Simulation summary

formula, symmetry, case, method, remark, defect formation energy [eV], expt.
hexagonal CsO9W3, "P6/mmm, No. 191", "neutral O vacancy (VO) (4-fold site), 26-atom supercell, referenced to the pure elements", DFT-PBE, doubtful: it includes the strain energy of another functional's geometry, 4.99, -
TiNb2TaC4, P2/m, "neutral Ti-on-Ta antisite, 32-atom cell, from the pure elements", DFT-r2SCAN, -, -0.67, -
orthorhombic LaNaO6Zr2, "Imm2, No. 44", "neutral La antisite on the Na site (LaNa), 40-atom supercell, referenced to the pure elements", MACE-MPA-0 (machine-learned potential), -, -1.71, -
MgZnSe2, R-3m, "neutral Zn vacancy, 28-atom cell, from the pure elements", DFT-PBE, -, 2.00, -
Li2Mg3As2S, P4/mmm, "neutral As vacancy, 32-atom cell, from the pure elements", DFT-PBE, doubtful, 1.86, -
orthorhombic Al2AsGaP2, "Imm2, No. 44", "neutral As antisite on the P site (AsP), 30-atom supercell, referenced to the pure elements", MACE-MPA-0 (machine-learned potential), -, 0.27, -
Sn4As3, R-3m, "neutral Sn vacancy (3-fold site), 28-atom cell, Sn-rich", DFT-PBE, -, 0.98, -
body-centered cubic Li, -, "neutral Li self-interstitial (Li_i), 54-atom supercell, referenced to the pure elements", DFT-r2SCAN, -, 0.56, -
monoclinic ordered Mg0.4Zn0.6S, "Cm, No. 8", "neutral Zn vacancy (VZn) (site 2 of 3), 30-atom supercell, referenced to the pure elements", DFT-PBE, doubtful: it includes the strain energy of another functional's geometry, 4.33, -
cubic Au2Bi, "Fd-3m, No. 227", "neutral Bi antisite on the Au site (BiAu), 24-site supercell, μ_Bi at the Bi-rich limit", optB88-vdW, doubtful: it includes the strain energy of another functional's geometry, 2.04, -
monoclinic LaO8Ta2Y, "C2, No. 5", "neutral H at an interstitial site (H_i), 24-atom supercell, referenced to the pure elements", DFT-PBE, doubtful: it includes the strain energy of another functional's geometry, 2.08, -
rhombohedral BiGe2S5Sb, "R3m, No. 160", "neutral Li at an interstitial site (Li_i), 36-atom supercell, referenced to the pure elements", vdW-DF, doubtful: it includes the strain energy of another functional's geometry, -1.52, -
trigonal ordered Si0.5Ge0.5, "P3m1, No. 156", "neutral Ge antisite on the Si site (GeSi), 36-site supercell, μ_Si at the Si-rich limit", DFT-PBE, doubtful: it includes the strain energy of another functional's geometry, -0.08, -
triclinic As2In3Sb, "P1, No. 1", "neutral As antisite on the Sb site (AsSb) (site 2 of 2), 24-atom supercell, referenced to the pure elements", DFT-r2SCAN, -, -0.36, -
orthorhombic CGeSi2, "Pmm2, No. 25", "neutral C vacancy (VC) (site 3 of 3), 32-atom supercell, referenced to the pure elements", PET-OMat-S (machine-learned potential), -, 1.87, -
trigonal Te, P3221, "neutral Te vacancy, 27-atom cell, from the pure elements", SevenNet-l3i5 (machine-learned potential), doubtful: it includes the strain energy of another functional's geometry, 0.44, "Te (P3121): vacancy formation energy 0.8 eV (single crystal, approximate, from quenched-in acceptor concentration attributed to vacancies, quenching)"